Computed values

monoclinic hafnium oxide (No. 14), nearest-neighbor S_O–Ca_Hf pair by r²SCAN (remark: the host may rearrange around Ca_Hf–S_O(+6); Ca_Hf–S_O(+6) may not be converged) => metastable transition level (6+/5+) above E_v -0.23 eV